Simulation summary

According to r2SCAN+rVV10, Pca2₁ ZrO2 with 18.8% Sb on cation sites, compensated by vacancies on 4.69% of O sites (stress-free, one quasi-random Zr26Sb6O61 cell, single domain, axis 1 the long one and 3 along the polarization as counted from fluorite) has a clamped-ion piezoelectric constant e33 of 0.66 C/m², an internal-strain part of the piezoelectric constant e33 of -1.58 C/m² and a clamped-ion elastic constant C33 of 378 GPa.
According to r2SCAN+rVV10, Pca2₁ Hf0.5Zr0.5O2 with 6.25% Y on cation sites, compensated by vacancies on 1.56% of O sites ((111) film at 0% biaxial strain, one quasi-random Hf15Zr15Y2O63 cell, single domain, axis 1 the long one and 3 along the polarization as counted from fluorite) has a clamped-ion piezoelectric constant e33 of 0.60 C/m², an internal-strain part of the piezoelectric constant e33 of -1.95 C/m² and a clamped-ion elastic constant C33 of 429 GPa.